With DFT (r2SCAN), we obtain for orthorhombic manganese iron gallium oxide MnFeGaO4 in Imma, No. 74 a total magnetic moment per atom of 0.00 Bohr magnetons per atom. Experiment gives MnFeGaO4 (spinel, Fd-3m) a saturation moment per atom of 0.0786 μB (slowly cooled). Calculations on Al3NPSb in Cm (+1.5% uniaxial strain along [100], other dimensions held) with DFT (r2SCAN) yield an electronic DOS in a window of about ±0.2 eV centered on the Fermi energy of 0.137 states/eV per atom, a strain-induced change in total energy of 2.526 meV/atom and a uniaxial tensile stress (negative in compression) of 2.884 GPa. Calculations on Ir2PtNiSi4 in Pm (on the lattice of Co2PtNiSi4) with SCAN (remark: doubtful: the k-mesh, or the interpolation on it, may be too coarse) yield an electronic DOS in a window of about ±0.2 eV centered on the Fermi energy of 0.208 states/eV per atom. Calculations on rhombohedral Na6ZnGa2 intermetallic in R-3m, No. 166 with DFT (PBE) yield a Debye temperature derived from elastic moduli of 192.9 K. With DFT (PBEsol), we obtain for NbAl5 in P6322 a formation energy per atom of -0.21 eV per atom. With PET-OMat-S (machine-learned potential), we obtain for monoclinic Cu2Tl2SSe3 in C2, No. 5 a G_H of 17.97 GPa and a polycrystalline Young's modulus (Hill) of 48.08 GPa. Calculations on trigonal MoSSe in P3m1, No. 156 (+3% biaxial strain in the (0001) plane) with PET-OMAD-S+D3(BJ) (machine-learned potential) yield a strain-induced change in total energy of 24.43 meV/atom and a mean in-plane stress σ_∥ (positive = tensile) of 7.153 GPa. Calculations on cubic barium tin nitride BaSnN3 in Pm-3m, No. 221 (at 3 GPa) with DFT (LDA) yield a V/N of 14.4 Å³ per atom. With vdW-DF-cx, we obtain for a two-dimensional structure of magnesium iodide (MgI2) (-0.8% uniaxial strain in its plane, at right angles to a shortest lattice vector) a calculated lowest direct band-gap energy E_dir of 4.234 eV. With DFT (PBE), we obtain for trigonal Pb2SbBr in P3m1, No. 156 (+1.5% biaxial strain in the (0001) plane, other dimensions held) a directionally averaged hole effective mass (harmonic mean) of 1.363 m_0, a strain-induced change in total energy of 2.668 meV/atom and a mean in-plane stress σ_∥ (positive = tensile) of 0.743 GPa. With DFT (PBEsol), we obtain for monoclinic Cd2GeSiN4 in P2_1, No. 4 a mean Cd-site bond distance (CN = 4) of 2.260 Å. Calculations on trigonal InAlCO in P3m1, No. 156 (-2.4% biaxial strain in the (0001) plane) with DFT (PBEsol) yield a lattice strain Δd/d_0 of the (0001) planes of 1.841 %. Calculations on rhombohedral Mn2SSe in R-3m, No. 166 (+4.5% biaxial strain in the (0001) plane) with DFT (PBE) yield a V/N of 19.1 Å³ per atom. Calculations on orthorhombic iron nickel boride FeNiB in Ima2, No. 46 with PET-OMat-S (machine-learned potential) (remark: without LO-TO splitting) yield an ω_max(Γ) of 502 cm^-1. With DFT (PBE), we obtain for trigonal indium gallium phosphide InGa2P3 in P3m1, No. 156 (-3.6% biaxial strain in the (11-20) plane) a calculated energy band gap of 0.79 eV. With DFT (PBEsol), we obtain for tetragonal La2MnAl8 intermetallic in P4/mmm, No. 123 an electronic DOS in a window of about ±0.4 eV centered on the Fermi energy of 0.552 states/eV per atom, a spin polarisation near the Fermi level of -31.95 % and a largest on-site spin moment of 1.712 μB.